Simulation summary

the gas-phase silylation MnCp2 + SiH4 → Mn(SiH3)Cp + CpH / ωB97X-D3(BJ) / d(H–Si) of the reacting bond in the second reactant: 1.48 angstrom / MBO(H–Si) for the reacting bond in the second reactant: 0.96